Compound & Symmetry & Theory & Mean distance from the Sn site to its first shell of neighbours [Å] \\
\hline
PdNiSn2 & P2_1/m & PBEsol & 2.725 \\
Ge3Sn8C3 & Cm & PBE & 2.651 \\